Simulation summary

A 2D form of In1 S1 was studied in HSE06@PBE, where its E_vac − E_VBM equals 6.86 eV.
A 2D form of Bi1 Br1 I5 Sb1 was studied in HSE06 hybrid DFT (remark: doubtful), where its E_vac − E_VBM equals 6.88 eV.
Within DFT-LDA, a sheet of Cd4I3Br3Cl2 (remark: doubtful) is found to have an E_vac − E_VBM of 6.45 eV.
a (010)-oriented Cd1 Sb1 surface (Pbca) (4.1 Å film) was studied in PBE+D3(BJ), where its E_vac − E_VBM equals 4.36 eV.
Within r2SCAN meta-GGA, a (10-11)-oriented ilmenite NaNbO3 surface (13.4 Å film) is found to have an E_vac − E_VBM of 6.84 eV.
A thin (100)-oriented layer of Al3 As1 N2 (about 10 Å thick (on the ordered crystal's own axes), with P for the outermost As) was studied in GGA-PBE, where its E_vac − E_VBM equals 5.17 eV.
Within HSE06@PBE, a 2D form of Al2 S1 Se1 (R3m) (4 layers) (remark: doubtful) is found to have an E_vac − E_VBM of 5.95 eV.
a (001)-oriented Br1 K1 O4 surface (I41/a) (9.8 Å film) was studied in RPBE, where its E_vac − E_VBM equals 7.18 eV.